compound  space group  method  result
CaCm(PO4)2  P-1, no. 2  DFT (r2SCAN)  plasma frequency 0.73 eV; rms Fermi velocity 0.77 ×10⁵ m/s; resistivity times mean free path 76.4 ×10⁻¹⁶ Ω m²; lowest plasma frequency 0.59 eV; highest plasma frequency 0.90 eV; resistivity times mean free path along best axis 54.9 ×10⁻¹⁶ Ω m²
Ni6Ca2As5  I4/mmm, no. 139  DFT (r2SCAN)  plasma frequency 3.97 eV; rms Fermi velocity 3.91 ×10⁵ m/s; resistivity times mean free path 13.0 ×10⁻¹⁶ Ω m²; lowest plasma frequency 2.92 eV; highest plasma frequency 4.40 eV; resistivity times mean free path along best axis 10.7 ×10⁻¹⁶ Ω m²
CuSbSe  P213  DFT (r2SCAN)  plasma frequency 2.59 eV; rms Fermi velocity 3.17 ×10⁵ m/s; resistivity times mean free path 25.0 ×10⁻¹⁶ Ω m²
Ni6Ge2As  P-62m, no. 189  DFT (r2SCAN)  plasma frequency 3.92 eV; rms Fermi velocity 5.70 ×10⁵ m/s; resistivity times mean free path 19.1 ×10⁻¹⁶ Ω m²; lowest plasma frequency 3.72 eV; highest plasma frequency 4.01 eV; resistivity times mean free path along best axis 17.5 ×10⁻¹⁶ Ω m²
PdCu4Sb  F-43m  DFT (r2SCAN)  plasma frequency 5.92 eV; rms Fermi velocity 7.09 ×10⁵ m/s; resistivity times mean free path 10.3 ×10⁻¹⁶ Ω m²
YNiP  P63/mmc  DFT (r2SCAN)  plasma frequency 3.66 eV; rms Fermi velocity 4.21 ×10⁵ m/s; resistivity times mean free path 16.2 ×10⁻¹⁶ Ω m²; lowest plasma frequency 3.12 eV; highest plasma frequency 3.90 eV; resistivity times mean free path along best axis 15.0 ×10⁻¹⁶ Ω m²
Ga5Cu5Ca2  Pmmm, no. 47  DFT (r2SCAN)  plasma frequency 5.16 eV; rms Fermi velocity 7.32 ×10⁵ m/s; resistivity times mean free path 14.7 ×10⁻¹⁶ Ω m²; lowest plasma frequency 4.50 eV; highest plasma frequency 6.21 eV; resistivity times mean free path along best axis 11.5 ×10⁻¹⁶ Ω m²
Al6PtGd2Si4  R-3m, no. 166  DFT (r2SCAN)  plasma frequency 3.75 eV; rms Fermi velocity 6.84 ×10⁵ m/s; resistivity times mean free path 25.1 ×10⁻¹⁶ Ω m²; lowest plasma frequency 1.81 eV; highest plasma frequency 4.42 eV; resistivity times mean free path along best axis 18.4 ×10⁻¹⁶ Ω m²
Sc4MgAl3  P4/mmm  DFT (r2SCAN)  plasma frequency 3.65 eV; rms Fermi velocity 4.43 ×10⁵ m/s; resistivity times mean free path 17.3 ×10⁻¹⁶ Ω m²; lowest plasma frequency 3.64 eV; highest plasma frequency 3.67 eV; resistivity times mean free path along best axis 17.0 ×10⁻¹⁶ Ω m²
Mn2ErGe2  I4/mmm, no. 139  DFT (r2SCAN)  plasma frequency 1.78 eV; rms Fermi velocity 1.97 ×10⁵ m/s; resistivity times mean free path 35.2 ×10⁻¹⁶ Ω m²; lowest plasma frequency 1.63 eV; highest plasma frequency 2.05 eV; resistivity times mean free path along best axis 32.7 ×10⁻¹⁶ Ω m²
Ba2Ga3Ge5  P-4m2  DFT (r2SCAN)  plasma frequency 5.52 eV; rms Fermi velocity 10.0 ×10⁵ m/s; resistivity times mean free path 17.3 ×10⁻¹⁶ Ω m²; lowest plasma frequency 1.13 eV; highest plasma frequency 6.71 eV; resistivity times mean free path along best axis 11.8 ×10⁻¹⁶ Ω m²
ScCaAs  P4/nmm, no. 129  DFT (r2SCAN)  plasma frequency 0.87 eV; rms Fermi velocity 1.56 ×10⁵ m/s; resistivity times mean free path 118 ×10⁻¹⁶ Ω m²; lowest plasma frequency 0.78 eV; highest plasma frequency 1.04 eV; resistivity times mean free path along best axis 109 ×10⁻¹⁶ Ω m²
In2CrTi3C2  P3m1, no. 156  DFT (r2SCAN)  plasma frequency 3.36 eV; rms Fermi velocity 4.70 ×10⁵ m/s; resistivity times mean free path 20.8 ×10⁻¹⁶ Ω m²; lowest plasma frequency 1.28 eV; highest plasma frequency 4.02 eV; resistivity times mean free path along best axis 14.6 ×10⁻¹⁶ Ω m²
Ba3Zn2In3  C2/m  DFT (r2SCAN)  plasma frequency 3.04 eV; rms Fermi velocity 4.71 ×10⁵ m/s; resistivity times mean free path 27.1 ×10⁻¹⁶ Ω m²; lowest plasma frequency 2.03 eV; highest plasma frequency 3.94 eV; resistivity times mean free path along best axis 18.0 ×10⁻¹⁶ Ω m²
Au2AgNb  P4/mmm, no. 123  DFT (r2SCAN)  plasma frequency 6.20 eV; rms Fermi velocity 6.57 ×10⁵ m/s; resistivity times mean free path 8.97 ×10⁻¹⁶ Ω m²; lowest plasma frequency 4.71 eV; highest plasma frequency 6.82 eV; resistivity times mean free path along best axis 7.60 ×10⁻¹⁶ Ω m²
Al2Ag4Y  I4/mmm, no. 139  DFT (r2SCAN)  plasma frequency 4.80 eV; rms Fermi velocity 6.47 ×10⁵ m/s; resistivity times mean free path 15.2 ×10⁻¹⁶ Ω m²; lowest plasma frequency 4.42 eV; highest plasma frequency 4.99 eV; resistivity times mean free path along best axis 14.5 ×10⁻¹⁶ Ω m²